Computed values

| formula | method | energy from the start [eV] |
|---|---|---|
| Si: the Si(001) surface with 1 C and 2 H added, and 2 Si removed, structure 804fb5 | PBEsol | 0.31 |
| HfO2: monoclinic HfO2 with 2 N added and 1 O removed, in charge state −2, structure f51c13 | PBEsol | -2.52 |
| BN: monolayer hexagonal BN with 1 O added, and 2 B and 1 N removed, structure c94c93 | DFT (r2SCAN) | -1.78 |
| SiO2: α-quartz with 1 B, 1 Na and 1 H added, and 1 O removed, in charge state +2, structure fb2570 | PBEsol | 0.46 |
| GaN: GaN with 1 C, 1 Mg and 1 H added, and 1 Ga and 1 N removed, in charge state −1, structure b07aed | DFT (r2SCAN) | -0.77 |
| SiC: 4H-SiC with 3 C removed, structure d7bedb | PBEsol | 0.36 |